First-principles data

compound	case	functional	remark	highest occupied level relative to that of the polar Pca2_1 phase, aligned at the anions [eV]	conduction-band offset relative to the polar Pca21 phase (anion-aligned) [eV]
tetragonal P42/nmc ZrO2 in which N replaces 1.56% and F replaces 1.56% of the anions	unstrained Zr32O62NF supercell	HSE06 on r2SCAN+rVV10 geometries	not checked against measurements	0.01	-0.01
monoclinic HfO2 (P21/c) alloyed with Ba and W at 6.25% and 6.25% of the metal sites, respectively	0 GPa, Hf28Ba2W2O64 quasirandom supercell, single configuration	HSE06 on r2SCAN+rVV10 geometries	not checked against measurements	-0.03	0.17